According to r2SCAN+U and HSE06, spinel CoFe$_2$O$_4$ (space group Fd-3m) has a frequency ω of the strongest infrared-active mode of 319 1/cm, an integrated intensity of the strongest infrared absorption band of 3778 km/mol, a total IR intensity of 5679 km/mol and a highest infrared-active longitudinal optical mode frequency of 642 1/cm.
According to r2SCAN+U and HSE06, monoclinic Ca$_2$ScMoO$_6$ (space group P2$_1$/c) has a frequency ω of the strongest infrared-active mode of 235 1/cm, an integrated intensity of the strongest infrared absorption band of 1400 km/mol, a total IR intensity of 13663 km/mol and a highest infrared-active longitudinal optical mode frequency of 777 1/cm.
At the r²SCAN level, monoclinic MgTeO$_4$ (space group P2/c) shows a frequency ω of the strongest infrared-active mode of 421 1/cm, an integrated intensity of the strongest infrared absorption band of 693 km/mol, a total IR intensity of 3856 km/mol and a highest infrared-active longitudinal optical mode frequency of 852 1/cm.
According to r²SCAN, Ba3Ge6O12N2 (space group P-3) has a frequency ω of the strongest infrared-active mode of 745 1/cm, an integrated intensity of the strongest infrared absorption band of 5617 km/mol, a total IR intensity of 13676 km/mol and a highest infrared-active longitudinal optical mode frequency of 882 1/cm.